r²SCAN gives WAl5 (space group #182) a width of the energy window where the principal components of Re ε differ in sign of 0.00 eV, a C* value in CIELAB colour space of 2, a perceptual lightness L* of 79.7, an a* (CIE 1976 L*a*b*) of -2, a b* (yellowness/blueness) of 0.0 and a lowest plasma energy ħω_p over all polarisations of 3.70 eV.

r2SCAN+D4 gives As2Te (space group #164) a width of the energy window where the principal components of Re ε differ in sign of 0.00 eV, a C* value in CIELAB colour space of 5, a perceptual lightness L* of 87, an a* (CIE 1976 L*a*b*) of 1, a b* (yellowness/blueness) of -5 and a solar absorptance of a flat surface of 32 %.

r²SCAN gives Ti3TaN2 (space group #63) a width of the energy window where the principal components of Re ε differ in sign of 0.00 eV, a C* value in CIELAB colour space of 2, a perceptual lightness L* of 77, an a* (CIE 1976 L*a*b*) of 0.00, a b* (yellowness/blueness) of 2 and a lowest plasma energy ħω_p over all polarisations of 3.08 eV.

r²SCAN gives Rb2PtSb (space group Cmcm) a width of the energy window where the principal components of Re ε differ in sign of 0.46 eV, a C* value in CIELAB colour space of 7, a perceptual lightness L* of 58, an a* (CIE 1976 L*a*b*) of -2, a b* (yellowness/blueness) of -7 and a lowest plasma energy ħω_p over all polarisations of 0.42 eV.

r2SCAN+rVV10 predicts that Tc2N (space group P63/mmc) has a width of the energy window where the principal components of Re ε differ in sign of 0.00 eV, a C* value in CIELAB colour space of 3, a perceptual lightness L* of 79, an a* (CIE 1976 L*a*b*) of 0.00, a b* (yellowness/blueness) of -3 and a lowest plasma energy ħω_p over all polarisations of 5.40 eV.

r²SCAN predicts that LiNiO2 (space group #12) has a width of the energy window where the principal components of Re ε differ in sign of 0.00 eV, a C* value in CIELAB colour space of 2, a perceptual lightness L* of 59, an a* (CIE 1976 L*a*b*) of 1, a b* (yellowness/blueness) of -2 and a solar absorptance of a flat surface of 76 %.

r²SCAN predicts that Hf2Te (space group #12) has a width of the energy window where the principal components of Re ε differ in sign of 0.00 eV, a C* value in CIELAB colour space of 2, a perceptual lightness L* of 73, an a* (CIE 1976 L*a*b*) of -1, a b* (yellowness/blueness) of 2 and a lowest plasma energy ħω_p over all polarisations of 1.60 eV.

r2SCAN+rVV10 gives La3MgO (space group #221) a width of the energy window where the principal components of Re ε differ in sign of 0.00 eV, a C* value in CIELAB colour space of 6, a perceptual lightness L* of 85.6, an a* (CIE 1976 L*a*b*) of -2, a b* (yellowness/blueness) of 5 and a lowest plasma energy ħω_p over all polarisations of 4.47 eV.

r²SCAN predicts that Ti3CSe (space group #63) has a width of the energy window where the principal components of Re ε differ in sign of 0.00 eV, a C* value in CIELAB colour space of 7, a perceptual lightness L* of 76, an a* (CIE 1976 L*a*b*) of 3, a b* (yellowness/blueness) of 6 and a lowest plasma energy ħω_p over all polarisations of 1.99 eV.

r²SCAN gives PbTaSe2 (space group P-6m2) a width of the energy window where the principal components of Re ε differ in sign of 0.00 eV, a C* value in CIELAB colour space of 5, a perceptual lightness L* of 67, an a* (CIE 1976 L*a*b*) of 4, a b* (yellowness/blueness) of -2 and a lowest plasma energy ħω_p over all polarisations of 2.36 eV.

r²SCAN gives Ta6RhAu (space group #200) a width of the energy window where the principal components of Re ε differ in sign of 0.00 eV, a C* value in CIELAB colour space of 1.7, a perceptual lightness L* of 84, an a* (CIE 1976 L*a*b*) of 0.00, a b* (yellowness/blueness) of -2 and a lowest plasma energy ħω_p over all polarisations of 3.16 eV.

r²SCAN gives Ti5Os (space group #12) a width of the energy window where the principal components of Re ε differ in sign of 0.00 eV, a C* value in CIELAB colour space of 1, a perceptual lightness L* of 78, an a* (CIE 1976 L*a*b*) of -1, a b* (yellowness/blueness) of 0.0 and a lowest plasma energy ħω_p over all polarisations of 2.76 eV.